Computed values

Calculations on Ge substituting for In (Ge_{In}) in AgCuIn4 (I422) (25% Ge) with PBEsol yield a near-Fermi-level density of states (DOS, window half-width ≈ 0.4 eV) of 0.335 states/eV per atom.
With r2SCAN, we obtain for the (100) surface plane of Ga2AlAsSb2 (Imm2) (4.3 Å film) an EA of 4.04 eV.
Calculations on Sn2AsBr (Pmn2_1) with GLLB-SC yield an average electron effective mass of 0.24 m_0.
With rev-vdW-DF2, we obtain for a neutral Si-site vacancy (V_{Si}) (site 7 of 7) in W3MoGeSi7 (Cm) (36-atom cell, from the pure elements) (remark: doubtful: it includes the strain energy of another functional's geometry) a ΔE_f of 2.45 eV.
Calculations on Ge3Si2C (P3m1) with PBE+D3(BJ) yield a near-Fermi-level density of states (DOS, window half-width ≈ 0.2 eV) of 0.072 states/eV per atom.
With PBE, we obtain for Fe substituting for Mn (Fe_{Mn}) in manganese monosulfide (MnS) (R-3m) (1 in 14) an energy of substitution of 1.03 eV.
With r2SCAN, we obtain for the (110) surface plane of Ta5As4 (I4/m) (6.9 Å film) a near-Fermi-level density of states (DOS, window half-width ≈ 0.2 eV) of 0.422 states/eV per atom.
Calculations on the (100) surface plane of ThCu2Si2 (I4/mmm) (8.2 Å film) with PBEsol yield a specific surface energy of 1.84 J/m2.
With PBEsol, we obtain for a substitutional Sn dopant (Sn_{Ge}) in hexagonal-diamond germanium (P6_3/mmc) (1 in 36) an energy of substitution of 0.22 eV.
Calculations on the (001) surface of OsO2 (P42/mnm) (9.6 Å film) with MACE-MPA-0 (machine-learned potential) yield a specific surface energy of 1.96 J/m2.
With PBEsol, we obtain for cubic gallium(III) arsenide a formation energy from the elements of -0.31 eV per atom. Experimentally, it has a formation enthalpy of -17 kcal/mol (298 K).
With r2SCAN, we obtain for wurtzite aluminium nitride a lattice constant a of 3.105 Å, a unit-cell parameter c of 4.975 Å, a density of 3.277 g/cc, a mean NN distance of 1.887 Å and a minimum interatomic distance of 1.887 Å. When AlN (P63mc) is measured, a = 3.11, c = 4.98 Å (2H) and the density is 3.26 g/cm³ (hexagonal, theoretical).